Simulation summary

compound & space group & case & method & result \\
\hline
laitakarite (Bi4Se3) & R-3m & +2.4% uniaxial strain along [0001] & rVV10 & strain-induced change in total energy 1.612 meV atom⁻¹; uniaxial stress (tension positive) 0.670 GPa \\
n = 2 Ruddlesden–Popper Sr3Ti2O7 & - & (100) plane strained biaxially by -0.75% & rigid-ion Morse (force field) & strain-induced change in total energy 1.065 meV atom⁻¹; average in-plane stress (σ_xx + σ_yy)/2 (tensile > 0) -1.749 GPa \\